[transition-state theory on optB88-vdW//r2SCAN+rVV10] methylated amorphous SiO₂ with 2.8 Si-CH₃/nm² and 1.4 OH/nm² (model of SiOCH), reaction O-[C3H9Si]* + Ir(acac)3 → O-Ir(acac)2* + [C3H9Si]acac (Ir(acac)3 = tris(acetylacetonato)iridium) at a full inhibitor layer of (dimethylamino)trimethylsilane (bound by SiMe3(NMe2) + H* → SiC3H9* + C2H7N; 0.7 per nm²), 1.45 nm² cell, gas at 10 Pa (remark: not checked against measurements; crowded by its periodic images; from a constrained structure, not a true saddle; one patch of a glass that a learned potential made; the slab may have a lower form; with estimated vibrations): base-10 logarithm of the unimolecular rate constant from the adsorbed state in s⁻¹ at 250 °C = -30.7